When a Te-vacancy complex in c-silicon (charge -2, atom: Te with 6 Si at 2.86 Å, part of the defect) is calculated with PBEsol ΔSCF on r2SCAN geometries (remark: such values missed their lab check, which had only other elements; one k-point can split like atoms by about 0.3 eV), the Te 3d XPS chemical shift vs. Te on the Si site (q = +2) is -1.88 eV. When a complex of a Sn-for-Ga substitution and a N-for-O substitution in IGZO (P2/m) (Ga and Zn ordered in rows, charge +1, spin 1/2, on the O site with 2 Ga and 2 Zn at a mean 2.03 Å, about C1 symmetry, nucleus: Sn with 4 O at 1.96 to 2.14 Å and 1 N at 2.03 Å, part of the defect, 2.03 Å from the atom with the most spin) is calculated with r2SCAN on HSE06 geometries, the atomic spin population (Voronoi partitioning) is -0.008 electrons. When the formation of the TeOBr⁺/O⁻ ion pair in electron collisions with free TeO₂Br molecules is calculated with B2GP-PLYP-D3(BJ)//ωB97X-D3(BJ) (remark: not checked against measurements), the thermochemical threshold E_th(0 K) is 9.78 eV. When a Zn atom (bonded to 4 O; 3.60 Å from the defect) at interstitial H (charge -1; as H on metal; nearest metals Zn at 1.6 Å, Ga at 2.4 Å, Zn at 2.8 Å, Zn at 2.9 Å and Zn at 3.0 Å) in amorphous In-Ga-Zn oxide (In:Ga:Zn = 1:3:6) is calculated with DFT-r2SCAN (remark: not checked against measurements; a learned potential made the glass; usually not the lowest form at this charge; without the cell's charged background, about 0.2 eV higher per unit of positive charge; with the core hole its sign may differ), the initial-state ΔBE(Zn 1s) vs. the Zn mean in the defect-free film is -0.12 eV and the initial-state Zn 1s core-level shift (CLS) from the same atom's binding energy in the pristine structure is -0.04 eV. We ran LAK on r2SCAN geometries on an O atom (bonded to 3 In; 2.85 Å from the defect) at interstitial H (charge -1; as H on metal; nearest metals In at 1.8 Å, In at 2.0 Å, Ga at 2.8 Å, In at 3.0 Å and Ga at 3.1 Å) in amorphous In-Ga oxide (In:Ga = 3:1) (remark: such values missed their lab check; a learned potential made the glass; usually not the lowest form at this charge) and found that its C_Q (e²qQ/h) of ¹⁷O is 1.88 MHz. We ran transition-state theory on HSE06-D3(BJ)//r2SCAN+rVV10 on H2 adsorbed on AlN(0001), with NH2 on three in four of the top Al atoms and NH3 on the rest, carrying the product of N-H* + Mo(NtBu)2(NMe2)2 → N-Mo(NtBu)2(NMe2)* + HNMe2 (1.00 nm² supercell) (remark: not checked against measurements; the polar slab has an unscreened field; the precursor's own reaction is doubtful) and found that its Arrhenius E_des for intact molecular desorption at 250 °C is 0.03 eV, its common logarithm of k_des in s⁻¹ for the molecularly adsorbed species leaving intact at 150 °C is 11.4, its common logarithm of k_des in s⁻¹ for the molecularly adsorbed species leaving intact at 250 °C is 11.5, its common logarithm of k_des in s⁻¹ for the molecularly adsorbed species leaving intact at 350 °C is 11.5 and its common logarithm of k_des in s⁻¹ for the molecularly adsorbed species leaving intact at 450 °C is 11.5. We ran r2SCAN+rVV10 on a single Cu adatom at an Co-substituted A-type step of Cu(111), with every second edge atom replaced by Co (remark: this method missed its lab check on barriers; the added element's arrangement is assumed) and found that its terrace hopping barrier, upper terrace is 0.071 eV, its migration barrier along the step bottom, by hopping is 0.355 eV, its step-down diffusion barrier via the hopping mechanism, relative to the upper-edge site is 0.642 eV, its ΔE_ES for the hopping mechanism, E_TS(descent) − E_TS(terrace) is 0.501 eV, its step-edge exchange barrier for downward transport, referenced to the adatom at the upper edge is 0.293 eV and its additional step-edge barrier for exchange descent, taken as descent saddle energy minus terrace saddle energy is 0.152 eV. When InGaZnO4 (R3m) with Be on 25% of the Zn sites (3.1×10²¹ cm⁻³) (crystal with Ga and Zn in separate layers, periodic array of neutral dopants, at the undoped r2SCAN lattice, no spin-orbit coupling) is calculated with LAK on r2SCAN geometries (remark: not checked against measurements), the conduction band velocity normalized to the undoped band's at the level one electron per dopant would reach (corrected for the dopant array's band folding) is 0.97, the spectral weight of the unfolded conduction band at the level corresponding to one electron per dopant is 95 %, the Be character of the conduction band at the Fermi level corresponding to one electron per dopant is 0.7 % and the host CB weight on the substitution site before doping (at E_F for one electron per dopant) is 2.0 %. We ran r2SCAN on r2SCAN+rVV10 geometries on the reaction Al-O + CH3OH → Al-OCH3 + H-O of one molecule with one Al-O bond in a-Al₂O₃ (at the bond giving the lowest saddle point located) (remark: barely checked against measurements; a learned potential made the glass; probably about 0.2 eV too low, to judge by coupled cluster on molecules; the search is unsure in glasses with a metal; the molecule may have easier ways to react; the attacked bond doesn't fully break; a higher saddle may lie on the way) and found that its E_act with respect to the molecule's most favorable state next to the bond is 0.04 eV. When the 2D heterojunction of monolayer GaSe and polar α-In₂Se₃-structured monolayer Ga₂Se₃ ((1×1) on (1×1), polar sheet strained to be commensurate, its out-of-plane polarisation away from the GaSe stacked on its six-fold coordinated side) is calculated with rev-vdW-DF2 (remark: not checked against measurements), the theoretical E_gap is 0.81 eV. We ran PBE0-D3(BJ)//ωB97X-D3(BJ) on the gas-phase DEA reaction SiFBrI₂ + e⁻ → SiFBrI + I⁻ (remark: not checked against measurements) and found that its thermochemical threshold E_th(0 K) is 0.04 eV. When the reaction CoCp(CO)2(g) + 2 Al(C2H5)3(g) → CoAl(s) + Al(C2H5)2Cp(g) + 2 C2H4(g) + 2 C2H6(g) + 2 CO(g) is calculated with optB88-vdW//rev-vdW-DF2 (remark: this method missed its lab check, putting depositions too far uphill), the reaction energy (electronic) is 0.55 eV, the ΔG at 200 °C with each gas at 1 bar is -2.04 eV, the ΔG at 300 °C with each gas at 1 bar is -2.54 eV and the ΔG at 400 °C with each gas at 1 bar is -3.02 eV. We ran DFT (LDA) on baddeleyite-type TiO2 with 5 Hf for Ti in 8 formula units (one quasi-random cell, stress-free) (remark: not checked against measurements; these methods wrongly put other TiO2 phases below rutile; the baddeleyite-type cell's phonons weren't tested) and found that its total energy with respect to the rutile phase is -145.5 meV per formula unit. We ran CCSD(T)//ωB97X-D3(BJ) on the gas-phase dissociative ionization e⁻ + Si(NCO)2 → Si(NCO)⁺ + NCO + 2 e⁻ (remark: not checked against measurements) and found that its thermochemical threshold E_th(0 K) is 11.66 eV. We ran DFT-r2SCAN on a complex of Cu at an interstitial site and a B-for-Si substitution in α-quartz silica (P3₂21) (charge +1, C1 symmetry, local vibrational mode: the highest of 3) (remark: may lie within the host's longitudinal optical band) and found that its kinetic energy distribution (KED) fraction for the B atom in the defect is 0.38, its modal KE fraction (O neighbour, 1.39 Å from defect B) is 0.23, its modal KE fraction (O neighbour, 1.41 Å from defect B) is 0.07 and its polar angle θ of the displacement relative to c (defect B) is 31 degrees. When reacted BCl3 (split into BCl2 (on Ru) and Cl (on Al and Ru)) on RuAl(110) (clean surface) (surface coverage 1.00 nm⁻²) is calculated with r2SCAN on r2SCAN+rVV10 geometries (remark: other products may be lower), the work function after adsorption is 4.78 eV. When CH₃OH_ads → CH₂OH_ads + H_ads on aluminum-terminated Al₃Ta(110) is calculated with rev-vdW-DF2, the carbon-hydrogen distance in the activated complex (bond being broken) is 1.49 angstrom, the imaginary frequency of the transition state (magnitude, rigid slab) is 1371 cm⁻¹, the Q_ads^TS (Bader, net) is -0.80 e and the ΔZPE‡ (forward) is -0.17 eV. We ran r2SCAN-D4//ωB97X-D3(BJ) on the gas-phase DEA reaction InClBr₂ + e⁻ → InClBr + Br⁻ (remark: not checked against measurements) and found that its thermochemical threshold E_th(0 K) is -0.19 eV. We ran PBE0-D3(BJ)//ωB97X-D3(BJ) on gaseous TiCl4(NMe3) (name: tetrachloro(trimethylamine)titanium) (remark: not checked against measurements) and found that its IP_vert is 10.05 eV, its ionization energy (adiabatic, cation in loosely held pieces) is 7.95 eV, its EA_vert is 2.08 eV, its electron affinity E(optimized neutral) − E(optimized anion) is 2.59 eV and its anion vertical electron detachment energy (VEDE) is 2.95 eV. We ran scalar-relativistic r2SCAN on an isolated pair of neutral As and Ag atoms (lowest electronic state found, the interaction energy over the bare nuclei's repulsion) (remark: not checked against measurements) and found that its screening function at r = 0.3 Å is 0.128, its screening function at r = 0.4 Å is 0.0804, its screening function at r = 0.45 Å is 0.0647, its screening function at r = 0.5 Å is 0.0511, its screening function at r = 0.6 Å is 0.0332 and its screening function at r = 0.7 Å is 0.0228. We ran DFT (LDA) on In-substituted wurtzite AlN (4.17% cation-site substitution) (fully relaxed, single Al₄₆In₂N₄₈ SQS) (remark: the same calculation in r2SCAN+rVV10 missed its lab check) and found that its high-frequency relative permittivity ε_∞ perpendicular to c is 4.55 and its optical dielectric constant along the c-axis is 4.77. When gaseous HNEt2 (name: diethylamine) is calculated with r2SCAN-D4//ωB97X-D3(BJ), the adiabatic ionisation potential (AIP) is 7.69 eV. We ran rev-vdW-DF2 on AlH(CH₃)F/γ-TiAl(110) (Al-terminated) and found that its d(Al–F) in the adsorbate is 1.88 angstrom and its d(Al–H) in the adsorbate is 1.86 angstrom. When a surface Ge atom (bonded to 3 Ge, and to Si of the adsorbate; 0.4 Å below the adsorbate-free surface's top heavy atom) beside reacted SiH2Cl2 (split into ClH2Si (on Ge) and Cl (on Ge)) on bare Ge(100) slab with p(2×2) dimer buckling (surface coverage 0.78 nm⁻²) is calculated with HSE06 ΔSCF on r2SCAN+rVV10 geometries (remark: its lab check passed, but had no case like this; a 3p hole stands in for the 3d one; other products may be lower), the Ge 3d5/2 XPS peak position on a binding-energy scale zeroed at the adsorbate-free surface's vacuum level and calibrated with one measured line is 33.92 eV and the ΔBE(Ge 3d5/2) vs. the substrate peak is 0.09 eV. We ran DD-r2SCAN on a Na-for-Ga substitution in β-gallium(III) oxide (C2/m) (most stable configuration of each charge state) (remark: not checked against measurements) and found that its relaxation volume in charge state -2 with the Fermi level at the valence band maximum is 8.9 Å³, its relaxation volume at charge -2, Fermi level at the bottom of the conduction band is -5.4 Å³, its biaxial strain coefficient of the formation energy ((001) plane, tensile strain positive) in charge state -2, Fermi energy at the valence-band maximum is -176 meV/% and its first derivative of the defect formation energy with respect to tensile strain, [100] uniaxial stress, q = -2, Fermi level pinned at the top of the valence band is -30 meV/%. When an H atom (neighbours Ga at 1.59 Å (which has 3 O), In at 2.21 Å (5 O); nearest O at 2.54 and 2.57 Å) at interstitial H (charge -1; as H on metal; nearest metals Ga at 1.6 Å, In at 2.2 Å, Zn at 2.5 Å, In at 3.4 Å and Ga at 3.5 Å) in amorphous In-Ga-Zn oxide (In:Ga:Zn = 1:1:4) is calculated with HSE06 on r2SCAN geometries (remark: such values missed their lab check, which had only other elements; a learned potential made the glass; usually not the lowest form at this charge; includes a lasting rearrangement of the glass), the electric quadrupole coupling constant C_Q of the ²H nucleus is 0.079 MHz and the quadrupolar asymmetry is 0.07. When Zr on Al's site paired with one Al vacancy in ZrAl (Cmcm) is calculated with RPBE + transition-state theory with r2SCAN vibrations (remark: the same calculation in r2SCAN missed its lab check on diffusion in compounds; a lower path may exist), the log10 D_d ∥ b (defect diffusivity in cm²/s, T = 300 °C) is -20.5. When SiBr₂ on the Si-terminated C49-TiSi₂(021) surface (a < c < b) is calculated with RPBE//rev-vdW-DF2 (remark: the same calculation in rev-vdW-DF2 missed its lab check; some starts fell apart, so it may be short-lived), the adsorbate binding energy (negative = attractive) is -1.46 eV and the formation energy referenced to gas-phase HBr, SiH₄ and H₂ is -1.60 eV. When an O atom (bonded to 3 In and 1 Zn; 3.83 Å from the defect) at an O vacancy holding two H (charge +2; as one H on metal and a hydroxyl; the missing O was bonded to 4 In and 1 Zn; nearest metals Zn at 2.0 Å, In at 2.3 Å, In at 2.6 Å, In at 2.7 Å and In at 2.8 Å) in amorphous oxide of In and Zn in the atomic ratio 5:1 is calculated with LAK on r2SCAN geometries (remark: such values missed their lab check; a learned potential made the glass), the C_Q (e²qQ/h) of ¹⁷O is 1.48 MHz. When an O vacancy in amorphous In-Ga-Zn oxide (In:Ga:Zn = 1:4:1) (mean over 8 sites with 2 Ga + 1 Zn around the O site, Fermi level at the conduction band minimum, against ½O2) is calculated with DFT-HSE06 (remark: a learned potential made the glass; not checked against measurements), the defect formation energy, q = +2 is 4.05 eV. When tetrakis(dimethylamido)hafnium adsorbed on a full inhibitor layer of p-toluidine (bound by toluidine → C7H8N* + ½ H2; 2.0 per nm²), less one molecule per cell, on clean W(110) (1.48 nm² supercell) is calculated with r2SCAN+rVV10 (remark: not checked against measurements), the energy of molecular adsorption, with negative values meaning bound is -1.16 eV. When the reaction Ru(MeCp)2(g) + 24 H2O(g) → Ru(s) + 12 CO2(g) + 31 H2(g) is calculated with ωB97M(2) with measured sublimation enthalpies (remark: the same calculation in ωB97M-V missed its lab check), the ΔH_rxn(298 K) is 9.87 eV.